Computed values

SrCaAgAu (F-43m) was studied in r²SCAN, where its volume-normalised absorption cross-section of a small spherical particle in water over 400–700 nm equals 34 μm²/μm³ and its volume-normalised absorption cross-section of a small spherical particle in water over 700–1350 nm equals 12 μm²/μm³. Within r²SCAN, tetragonal LaRuBN (P4/nmm, tetragonal) is found to have a volume-normalised absorption cross-section of a small spherical particle in water over 400–700 nm of 25 μm²/μm³ and a volume-normalised absorption cross-section of a small spherical particle in water over 700–1350 nm of 5.0 μm²/μm³. Within r²SCAN, tetragonal intermetallic La2Pd4AuZn3 (P-4m2, tetragonal) is found to have a volume-normalised absorption cross-section of a small spherical particle in water over 400–700 nm of 21 μm²/μm³ and a volume-normalised absorption cross-section of a small spherical particle in water over 700–1350 nm of 5.2 μm²/μm³. Within r2SCAN+U+rVV10, rhombohedral MnTeF2 (R-3m, rhombohedral) is found to have a volume-normalised absorption cross-section of a small spherical particle in water over 400–700 nm of 28 μm²/μm³ and a volume-normalised absorption cross-section of a small spherical particle in water over 700–1350 nm of 0.74 μm²/μm³. Within r²SCAN, cubic Th2Rh6B (thorium rhodium boride) (Fm-3m, cubic) is found to have a volume-normalised absorption cross-section of a small spherical particle in water over 400–700 nm of 11 μm²/μm³ and a volume-normalised absorption cross-section of a small spherical particle in water over 700–1350 nm of 7.5 μm²/μm³. SrCoPdAl5 (Imm2) was studied in r²SCAN, where its volume-normalised absorption cross-section of a small spherical particle in water over 400–700 nm equals 18 μm²/μm³ and its volume-normalised absorption cross-section of a small spherical particle in water over 700–1350 nm equals 6.5 μm²/μm³. Within r2SCAN+rVV10, monoclinic Ca3MgN2 (calcium magnesium nitride) (C2/m, monoclinic) is found to have a volume-normalised absorption cross-section of a small spherical particle in water over 400–700 nm of 13 μm²/μm³ and a volume-normalised absorption cross-section of a small spherical particle in water over 700–1350 nm of 18 μm²/μm³. monoclinic intermetallic AgZn2 (Cm, monoclinic) was studied in r²SCAN, where its volume-normalised absorption cross-section of a small spherical particle in water over 400–700 nm equals 12 μm²/μm³ and its volume-normalised absorption cross-section of a small spherical particle in water over 700–1350 nm equals 2.5 μm²/μm³. Within r2SCAN+rVV10, cubic Ag3TiTe4 (silver titanium telluride) (P-43m, cubic) is found to have a volume-normalised absorption cross-section of a small spherical particle in water over 400–700 nm of 10 μm²/μm³ and a volume-normalised absorption cross-section of a small spherical particle in water over 700–1350 nm of 5.1 μm²/μm³. Within r²SCAN, rhombohedral intermetallic ZrNb2V9 (R-3m, rhombohedral) is found to have a volume-normalised absorption cross-section of a small spherical particle in water over 400–700 nm of 10 μm²/μm³ and a volume-normalised absorption cross-section of a small spherical particle in water over 700–1350 nm of 3.7 μm²/μm³. Within r²SCAN, monoclinic intermetallic Ca3CuAg (P21/m, monoclinic) is found to have a volume-normalised absorption cross-section of a small spherical particle in water over 400–700 nm of 51 μm²/μm³ and a volume-normalised absorption cross-section of a small spherical particle in water over 700–1350 nm of 4.5 μm²/μm³. Within r²SCAN, tetragonal intermetallic Sr3Zn2Ga (P4/mmm, tetragonal) is found to have a volume-normalised absorption cross-section of a small spherical particle in water over 400–700 nm of 34 μm²/μm³ and a volume-normalised absorption cross-section of a small spherical particle in water over 700–1350 nm of 6.7 μm²/μm³. Within r²SCAN, tetragonal TaMo4Si3 (tantalum molybdenum silicide) (I4/mcm, tetragonal) is found to have a volume-normalised absorption cross-section of a small spherical particle in water over 400–700 nm of 13 μm²/μm³ and a volume-normalised absorption cross-section of a small spherical particle in water over 700–1350 nm of 4.1 μm²/μm³. Within r²SCAN, ThRh2Ge2 (I4/mmm) is found to have a volume-normalised absorption cross-section of a small spherical particle in water over 400–700 nm of 16 μm²/μm³ and a volume-normalised absorption cross-section of a small spherical particle in water over 700–1350 nm of 6.1 μm²/μm³. orthorhombic intermetallic MgInGa (Amm2, orthorhombic) was studied in r²SCAN, where its volume-normalised absorption cross-section of a small spherical particle in water over 400–700 nm equals 5.1 μm²/μm³ and its volume-normalised absorption cross-section of a small spherical particle in water over 700–1350 nm equals 1.2 μm²/μm³. Within r²SCAN, tetragonal Ca4Ga2N (calcium gallium nitride) (I41/amd, tetragonal) is found to have a volume-normalised absorption cross-section of a small spherical particle in water over 400–700 nm of 18 μm²/μm³ and a volume-normalised absorption cross-section of a small spherical particle in water over 700–1350 nm of 4.7 μm²/μm³. Within r²SCAN, tetragonal Ti2Ir2Cu2GaAl (P-4m2, tetragonal) is found to have a volume-normalised absorption cross-section of a small spherical particle in water over 400–700 nm of 12 μm²/μm³ and a volume-normalised absorption cross-section of a small spherical particle in water over 700–1350 nm of 3.7 μm²/μm³. Within r²SCAN, hexagonal Ba2Sr3Al5Ge (barium strontium aluminum germanide) (P-6m2, hexagonal) is found to have a volume-normalised absorption cross-section of a small spherical particle in water over 400–700 nm of 17 μm²/μm³ and a volume-normalised absorption cross-section of a small spherical particle in water over 700–1350 nm of 5.2 μm²/μm³. Within r²SCAN, rhombohedral SrRh(BO3)2 (R-3, rhombohedral) is found to have a volume-normalised absorption cross-section of a small spherical particle in water over 400–700 nm of 5.9 μm²/μm³ and a volume-normalised absorption cross-section of a small spherical particle in water over 700–1350 nm of 1.1 μm²/μm³. TbNiGe2 (Cmcm) was studied in r²SCAN, where its volume-normalised absorption cross-section of a small spherical particle in water over 400–700 nm equals 15 μm²/μm³ and its volume-normalised absorption cross-section of a small spherical particle in water over 700–1350 nm equals 6.8 μm²/μm³. rhombohedral intermetallic Hf3ZrCo4 (R-3m, rhombohedral) was studied in r²SCAN, where its volume-normalised absorption cross-section of a small spherical particle in water over 400–700 nm equals 10 μm²/μm³ and its volume-normalised absorption cross-section of a small spherical particle in water over 700–1350 nm equals 7.8 μm²/μm³. hexagonal titanium monoarsenide (P63/mmc, hexagonal) was studied in r²SCAN, where its volume-normalised absorption cross-section of a small spherical particle in water over 400–700 nm equals 14 μm²/μm³ and its volume-normalised absorption cross-section of a small spherical particle in water over 700–1350 nm equals 5.5 μm²/μm³. Within r²SCAN, orthorhombic Ca3Zn4Ge4 (calcium zinc germanide) (Immm, orthorhombic) is found to have a volume-normalised absorption cross-section of a small spherical particle in water over 400–700 nm of 8.9 μm²/μm³ and a volume-normalised absorption cross-section of a small spherical particle in water over 700–1350 nm of 7.7 μm²/μm³. orthorhombic Sc2CuSi (scandium copper silicide) (Amm2, orthorhombic) was studied in r²SCAN, where its volume-normalised absorption cross-section of a small spherical particle in water over 400–700 nm equals 22 μm²/μm³ and its volume-normalised absorption cross-section of a small spherical particle in water over 700–1350 nm equals 5.8 μm²/μm³.